Calculated properties

Within r2SCAN, an O atom (bonded to 1 In, 1 Ga and 1 Zn at 1.82 to 2.15 Å) in amorphous InGaZnO4 of low density (5.53 g/cm³) (defect-free, quenched sample 1) (remark: such values missed their lab check; a learned potential made the glass) is found to have an electric quadrupole coupling constant C_Q of the O-17 nucleus of 5.11 MHz and a η (EFG) of 0.37.